DFT results

cubic indium monophosphide (InP) (F$\bar{4}$3m, No. 216), substitutional Mn on the In site at the In core of the undissociated 60° dislocation, Burgers vector 1/2⟨110⟩, line along ⟨110⟩, glide plane (111), core structure: glide set, with a 5/7 ring and a single period, one defect per 16.7 Å of line by r2SCAN -> distance from Mn to its nearest atom (at the core, charge -1) 2.48 Å, Löwdin charge of Mn (at the core, charge -1) 1.10 e, Hirshfeld moment of Mn (at the core, charge -1) 4.47 μB, distance of its best site from the core's centre (charge -1) 3.8 Å, excess Voronoi volume of its best site in the clean core (charge -1) 9.2 %